Simulation summary

- HCOOH(ads) → CHOH(ads) + O(ads) on acetylacetonate-covered Ir(111) (3.1 ligands/nm²), 1.61 nm² cell, acac: acetylacetonate: optB88-vdW//rev-vdW-DF2 (remark: not checked against measurements; the layer rearranges into a lower form than its reference; the layer has a lower arrangement that the search missed; the search may have missed a lower arrangement of the layer) reaction energy with each species adsorbed separately 1.19 eV